r²SCAN+rVV10 run on ordinary Si-O bond near the interface of SiO2 with Si(001), 0.7 Å into the amorphous SiO2 from interface 1, total charge 0, reaction: among the atoms of Si-O + HCl, a step that breaks Cl-H and forms Si-Cl and O-H (remark: one path at one site in one model; a more direct path may be much lower; not checked against measurements) finished: energy of the transition state relative to the neutral site alone and HCl in the gas = 1.19 eV
HSE06 run on a regular Si-Si bond near the interface of SiO2 on Si0.5Ge0.5(001) strained to Si, 1.6 Å into the Si0.5Ge0.5 from interface 1, total charge 0, reaction: Si-Si + HCl → Si-Cl + H-Si (remark: one path at one site in one model; more than one step, with one saddle converged; not checked against measurements) finished: energy of the transition state relative to the neutral site alone and HCl in the gas = 2.20 eV